Crystal; Case; Method; Remark; Initial-state In 1s binding-energy shift (relative to its element's mean in the defect-free film) [eV]; Initial-state In 1s binding-energy shift (relative to the same atom without the defect) [eV]
a-InGaO (In:Ga = 1:2); "In atom (bonded to 5 O; 2.97 Å from the defect) at an O vacancy holding two H (charge +2; as one H on metal and a hydroxyl; the missing O was bonded to 2 In and 1 Ga; nearest metals Ga at 1.9 Å, In at 2.3 Å, In at 2.4 Å, In at 3.4 Å and Ga at 3.5 Å)"; r²SCAN; "not checked against measurements; a learned potential made the glass; includes a lasting rearrangement of the glass; without the cell's charged background, about 0.2 eV higher per unit of positive charge; with the core hole its sign may differ"; 0.10; -0.05
a-InZnO (In:Zn = 1:2); "In atom (bonded to 5 O; to 6 O without the defect; 2.42 Å from the defect) at an O vacancy with one H 2.4 Å away (charge -1; as H on metal; the missing O was bonded to 2 In and 2 Zn; the metals nearest to the vacant site are In at 1.8 Å, Zn at 2.2 Å, In at 2.4 Å, Zn at 2.4 Å and Zn at 3.5 Å)"; r²SCAN; "not checked against measurements; a learned potential made the glass; it may ionize in a larger cell; metals trap two of the electrons, and in HSE06 such forms are almost never as stable as charge +1; without the cell's charged background, about 0.2 eV higher per unit of positive charge; with the core hole its sign may differ"; -0.01; 0.32
a-InGaZnO4 obtained at a quenching rate of 270 K ps⁻¹; "In atom (bonded to 5 O; 3.80 Å from the defect) at an O vacancy with one H 2.3 Å away (charge -1; as H on metal; the missing O was bonded to 2 In and 2 Zn; the metals nearest to the vacant site are Zn at 1.6 Å, In at 1.8 Å, Zn at 1.9 Å, In at 2.3 Å and Ga at 3.4 Å)"; r²SCAN; "not checked against measurements; a learned potential made the glass; it may ionize in a larger cell; metals trap two of the electrons, and in HSE06 such forms are almost never as stable as charge +1; without the cell's charged background, about 0.2 eV higher per unit of positive charge; with the core hole its sign may differ"; 0.40; -0.01
amorphous oxide with a metal composition of In:Ga:Zn = 2:3:1; "In atom (bonded to 4 O; to 5 O without the defect; 3.79 Å from the defect) at an O vacancy holding one H (charge +1; as H on metal; the missing O was bonded to 1 In, 1 Ga and 2 Zn; nearest metals Zn at 1.9 Å, Zn at 2.0 Å, Ga at 2.1 Å, In at 2.4 Å and In at 3.3 Å)"; r²SCAN; "not checked against measurements; a learned potential made the glass; without the cell's charged background, about 0.2 eV higher per unit of positive charge; with the core hole its sign may differ"; 0.40; 0.03
a-InGaO (In:Ga = 2:1); "In atom (bonded to 6 O; 3.77 Å from the defect) at an O vacancy (charge +2; the missing O was bonded to 2 In and 1 Ga; nearest metals Ga at 1.9 Å, In at 2.5 Å, In at 2.8 Å, In at 3.2 Å and In at 3.6 Å)"; r²SCAN; "not checked against measurements; a learned potential made the glass; includes a lasting rearrangement of the glass; without the cell's charged background, about 0.2 eV higher per unit of positive charge; with the core hole its sign may differ"; -0.12; -0.03
amorphous oxide with a metal composition of In:Ga:Zn = 4:1:1; "In atom (bonded to 5 O; 3.57 Å from the defect) at an O vacancy (charge +2; the missing O was bonded to 3 In and 1 Ga; nearest metals Ga at 2.3 Å, In at 2.6 Å, In at 2.6 Å, In at 2.6 Å and Zn at 2.7 Å)"; r²SCAN; "not checked against measurements; a learned potential made the glass; without the cell's charged background, about 0.2 eV higher per unit of positive charge; with the core hole its sign may differ"; -0.01; 0.04
amorphous In-Ga-Zn oxide (In:Ga:Zn = 3:1:2); "In atom (bonded to 6 O; 3.84 Å from the defect) at an O vacancy with one H 2.8 Å away (charge -1; as H on metal; the missing O was bonded to 2 In, 1 Ga and 1 Zn; the metals nearest to the vacant site are In at 1.5 Å, In at 2.1 Å, Zn at 2.2 Å, Ga at 2.2 Å and Ga at 3.4 Å)"; r²SCAN; "not checked against measurements; a learned potential made the glass; metals trap two of the electrons, and in HSE06 such forms are almost never as stable as charge +1; without the cell's charged background, about 0.2 eV higher per unit of positive charge; with the core hole its sign may differ"; -0.25; 0.07
amorphous oxide with a metal composition of In:Ga:Zn = 1:2:1; "In atom (bonded to 5 O; to 6 O without the defect; 2.41 Å from the defect) at an O vacancy (charge 0; the missing O was bonded to 2 In and 1 Ga; nearest metals Zn at 1.5 Å, Ga at 1.8 Å, In at 2.2 Å, In at 2.4 Å and In at 3.7 Å)"; r²SCAN; "not checked against measurements; a learned potential made the glass; with the core hole its sign may differ"; 0.30; 0.42
a-InZnO (In:Zn = 2:1); "In atom (bonded to 5 O; 3.75 Å from the defect) at an O vacancy with one H 2.5 Å away (charge -1; as H on metal; the missing O was bonded to 4 In; the metals nearest to the vacant site are In at 1.6 Å, In at 1.9 Å, In at 2.4 Å, In at 2.6 Å and Zn at 3.6 Å)"; r²SCAN; "not checked against measurements; a learned potential made the glass; it may ionize in a larger cell; metals trap two of the electrons, and in HSE06 such forms are almost never as stable as charge +1; without the cell's charged background, about 0.2 eV higher per unit of positive charge; with the core hole its sign may differ"; 0.15; -0.17
a-InZnO (In:Zn = 5:1); "In atom (bonded to 4 O and 1 H; to 5 O without the defect; 2.18 Å from the defect) at an O vacancy holding two H (charge +2; as one H on metal and a hydroxyl; the missing O was bonded to 2 In and 1 Zn; nearest metals Zn at 1.8 Å, In at 2.2 Å, In at 2.5 Å, In at 3.4 Å and In at 3.4 Å)"; r²SCAN; "not checked against measurements; a learned potential made the glass; without the cell's charged background, about 0.2 eV higher per unit of positive charge; with the core hole its sign may differ"; 0.62; 0.74
amorphous oxide with a metal composition of In:Ga:Zn = 1:4:1; "In atom (bonded to 5 O; to 6 O without the defect; 3.58 Å from the defect) at interstitial H (charge +1; as a hydroxyl; nearest metals Ga at 2.4 Å, Ga at 2.4 Å, Ga at 2.7 Å, In at 3.1 Å and Ga at 3.1 Å)"; r²SCAN; "not checked against measurements; a learned potential made the glass; without the cell's charged background, about 0.2 eV higher per unit of positive charge; with the core hole its sign may differ"; 0.46; 0.40
amorphous oxide with a metal composition of In:Ga:Zn = 10:1:1; "In atom (bonded to 5 O; 3.09 Å from the defect) at interstitial H (charge -1; as H on metal; nearest metals In at 1.9 Å, In at 2.2 Å, Ga at 2.9 Å, Zn at 2.9 Å and In at 3.1 Å)"; r²SCAN; "not checked against measurements; a learned potential made the glass; usually not the lowest form at this charge; without the cell's charged background, about 0.2 eV higher per unit of positive charge; with the core hole its sign may differ"; 0.11; 0.06
amorphous oxide with a metal composition of In:Ga:Zn = 3:1:1; "In atom (bonded to 5 O; 2.83 Å from the defect) at interstitial H (charge +1; as a hydroxyl; nearest metals In at 2.6 Å, In at 2.6 Å, In at 2.6 Å, Ga at 2.7 Å and In at 2.8 Å)"; r²SCAN; "not checked against measurements; a learned potential made the glass; includes a lasting rearrangement of the glass; without the cell's charged background, about 0.2 eV higher per unit of positive charge; with the core hole its sign may differ"; -0.06; -0.21
amorphous In2O3 (a-In2O3); "In atom (bonded to 5 O; to 6 O without the defect; 2.68 Å from the defect) at an O vacancy (charge +2; the missing O was bonded to 4 In; nearest metals In at 2.1 Å, In at 2.3 Å, In at 2.6 Å, In at 2.7 Å and In at 3.3 Å)"; r²SCAN; "not checked against measurements; a learned potential made the glass; without the cell's charged background, about 0.2 eV higher per unit of positive charge; with the core hole its sign may differ"; 0.33; 0.39
amorphous oxide with a metal composition of In:Ga:Zn = 2:1:2; "In atom (bonded to 5 O; to 4 O without the defect; 3.89 Å from the defect) at an O vacancy (charge +2; the missing O was bonded to 2 In, 1 Ga and 1 Zn; nearest metals Ga at 1.6 Å, Zn at 2.1 Å, In at 2.6 Å, In at 2.8 Å and Zn at 3.4 Å)"; r²SCAN; "not checked against measurements; a learned potential made the glass; without the cell's charged background, about 0.2 eV higher per unit of positive charge; with the core hole its sign may differ"; 0.19; 0.09
a-InGaO (In:Ga = 1:1); "In atom (bonded to 4 O; to 5 O without the defect; 2.38 Å from the defect) at an O vacancy (charge +2; the missing O was bonded to 3 In and 1 Ga; nearest metals In at 2.4 Å, In at 2.4 Å, Ga at 2.5 Å, In at 2.6 Å and Ga at 3.1 Å)"; r²SCAN; "not checked against measurements; a learned potential made the glass; includes a lasting rearrangement of the glass; without the cell's charged background, about 0.2 eV higher per unit of positive charge; with the core hole its sign may differ"; -0.27; 0.40
amorphous oxide with a metal composition of In:Ga:Zn = 2:1:3; "In atom (bonded to 5 O and 1 H; to 6 O without the defect; 2.00 Å from the defect) at an O vacancy holding one H (charge -1; as H on metal; the missing O was bonded to 2 In and 2 Zn; nearest metals In at 2.2 Å, In at 2.3 Å, Zn at 2.4 Å, Ga at 2.9 Å and Zn at 3.0 Å)"; r²SCAN; "not checked against measurements; a learned potential made the glass; it may ionize in a larger cell; metals trap two of the electrons, and in HSE06 such forms are almost never as stable as charge +1; without the cell's charged background, about 0.2 eV higher per unit of positive charge; with the core hole its sign may differ"; -0.23; 0.14
amorphous oxide with a metal composition of In:Ga:Zn = 3:2:1; "In atom (neighbours O at 2.05, 2.22, 2.24, 2.38 and 2.42 Å; H at 1.80 Å; nearest metal Zn at 2.86 Å; 1.8 Å from the defect) at interstitial H (charge -1; as H on metal; nearest metals In at 1.8 Å, Ga at 2.4 Å, Ga at 2.9 Å, In at 2.9 Å and Zn at 3.0 Å)"; r²SCAN; "not checked against measurements; a learned potential made the glass; usually not the lowest form at this charge; without the cell's charged background, about 0.2 eV higher per unit of positive charge; with the core hole its sign may differ"; 0.24; 0.08
a-InGaO (In:Ga = 1:5); "In atom (bonded to 6 O; 3.72 Å from the defect) at an O vacancy (charge +2; the missing O was bonded to 3 Ga; nearest metals Ga at 1.6 Å, Ga at 2.0 Å, Ga at 2.1 Å, In at 2.9 Å and Ga at 3.6 Å)"; r²SCAN; "not checked against measurements; a learned potential made the glass; without the cell's charged background, about 0.2 eV higher per unit of positive charge; with the core hole its sign may differ"; 0.47; 0.40
a-InGaO (In:Ga = 3:1); "In atom (neighbours O at 2.05, 2.13, 2.21 and 2.33 Å; H at 1.79 Å; nearest metal In at 3.14 Å; 1.79 Å from the defect) at interstitial H (charge -1; as H on metal; nearest metals In at 1.8 Å, Ga at 2.1 Å, In at 2.7 Å, In at 2.9 Å and In at 3.3 Å)"; r²SCAN; "not checked against measurements; a learned potential made the glass; usually not the lowest form at this charge; without the cell's charged background, about 0.2 eV higher per unit of positive charge; with the core hole its sign may differ"; -0.02; -0.14
amorphous In-Zn oxide (In:Zn = 1:5); "In atom (bonded to 5 O; 2.49 Å from the defect) at an O vacancy holding one H (charge -1; as H on metal; the missing O was bonded to 2 In and 2 Zn; nearest metals Zn at 1.8 Å, Zn at 2.0 Å, In at 2.3 Å, In at 2.7 Å and Zn at 3.4 Å)"; r²SCAN; "not checked against measurements; a learned potential made the glass; it may ionize in a larger cell; metals trap two of the electrons, and in HSE06 such forms are almost never as stable as charge +1; without the cell's charged background, about 0.2 eV higher per unit of positive charge; with the core hole its sign may differ"; 0.44; 0.13
amorphous In-Zn oxide (In:Zn = 1:1); "In atom (bonded to 5 O; 2.11 Å from the defect) at an O vacancy holding one H (charge -1; as H on metal; the missing O was bonded to 1 In and 2 Zn; nearest metals Zn at 1.7 Å, Zn at 1.9 Å, In at 2.1 Å, Zn at 3.3 Å and Zn at 3.5 Å)"; r²SCAN; "not checked against measurements; a learned potential made the glass; it may ionize in a larger cell; metals trap two of the electrons, and in HSE06 such forms are almost never as stable as charge +1; without the cell's charged background, about 0.2 eV higher per unit of positive charge; with the core hole its sign may differ"; 0.20; 0.23
amorphous In-Ga-Zn oxide (In:Ga:Zn = 5:1:3); "In atom (bonded to 6 O; 2.61 Å from the defect) at two interstitial H from a split H2 (charge 0; as one H on metal and a hydroxyl; the metals nearest to either H are Zn at 1.7 Å, Zn at 2.0 Å, In at 2.5 Å, In at 2.6 Å and In at 2.6 Å)"; r²SCAN; "not checked against measurements; a learned potential made the glass; with the core hole its sign may differ"; 0.39; 0.15
amorphous oxide with a metal composition of In:Ga:Zn = 5:1:6; "In atom (bonded to 6 O; to 5 O without the defect; 3.78 Å from the defect) at an O vacancy with one H 2.5 Å away (charge -1; as H on metal; the missing O was bonded to 3 In; the metals nearest to the vacant site are In at 1.9 Å, In at 2.2 Å, In at 2.4 Å, In at 2.5 Å and Ga at 3.6 Å)"; r²SCAN; "not checked against measurements; a learned potential made the glass; it may ionize in a larger cell; metals trap two of the electrons, and in HSE06 such forms are almost never as stable as charge +1; includes a lasting rearrangement of the glass; without the cell's charged background, about 0.2 eV higher per unit of positive charge; with the core hole its sign may differ"; -0.50; -0.60